Simulation summary

Y6AsPSe4 (C2/m) by r2SCAN -> formation energy from the elements -2.03 eV/atom
strontium lanthanum tin oxide (SrLa2SnO6) (R3), at a pressure of 4 GPa by r²SCAN+SOC -> theoretical min. direct gap 4.746 eV
Zr-Ta-W-Mo compound ZrTaWMo (Pm) by HSE06 (remark: doubtful: it includes the strain energy of another functional's geometry) -> formation energy from the elements 0.11 eV/atom
lithium gallium fluoride (LiGaF4) (Cmmm) by PET-MAD-S 1.6 (machine-learned potential) -> G_VRH 42.25 GPa, Hill Young's modulus EH 104.9 GPa, Poisson's ratio (Voigt–Reuss–Hill average) 0.241, longitudinal sound speed in the polycrystalline material 5.516 km s⁻¹, speed of sound (shear waves, polycrystal) 3.220 km s⁻¹, Debye temperature derived from elastic moduli 487.6 K
Cs2KRbPt2C4 (Cm), ε_biax = -2% in the (010) plane by HSE06 -> cell volume per atom 27.0 Å^3/atom
La-Pd-Cu-Zn compound LaPdCuZn (R3m), ε_biax = -1.2% in the (11-20) plane by r2SCAN -> lowest zone-center optical phonon frequency (negative if imaginary) 82.26 cm⁻¹
Ir2CuAl6 (P-3m1) by PET-OMAD-S (machine-learned potential) -> G_VRH 39.19 GPa, Hill Young's modulus EH 105.2 GPa, elastic stiffness constant C11 161.2 GPa, elastic stiffness constant C12 83.29 GPa, elastic stiffness constant C13 84.28 GPa, elastic stiffness constant C33 180.0 GPa
nickel tin antimonide (Ni2SnSb) (P-6m2), ε_biax = +2.4% in the (0001) plane by PBEsol+DMFT -> largest long-lived d-shell local moment in the paramagnetic state 0.054 μ_B, largest equal-time local magnetic moment of any d shell 0.973 μ_B, effective mass enhancement 1.252
indium chromium oxide (InCrO2) (R-3m), ε_biax = +0.5% in the (11-20) plane by MACE-MPA-0 (machine-learned potential) -> lowest zone-center optical phonon frequency (negative if imaginary) -39.56 cm⁻¹
Pt-Cu compound Pt5Cu (Cmmm) by HSE06 -> formation energy from the elements -0.13 eV/atom
Cs2KRbAu2P2 (Pm), at a pressure of 2 GPa by SevenNet-l3i5 (machine-learned potential) (remark: without LO-TO splitting) -> highest-frequency Γ mode without LO–TO splitting 311 cm⁻¹
copper indium telluride (CuInTe2) (I-42d) by TPSSh -> theoretical band gap 0.76 eV; vs experiment: band gap = 0.96 eV (approximate)